When cubic pyrochlore calcium pyrotantalate (+1.6% uniaxial strain parallel to [111]) is calculated with HSE06, the average electron effective mass is 0.70 m0. In the lab, KCN (cubic, Fm-3m) shows a refractive index of 1.41 (at 589 nm). When monoclinic potassium cyanide (Cc) is calculated with HSE06+BSE, the binding energy of the lowest zero-momentum exciton is 3.107 eV, the first bright exciton energy EX is 4.007 eV, the reflectivity at 589 nm is 5.025 % and the refractive index n (λ = 589 nm) is 1.578.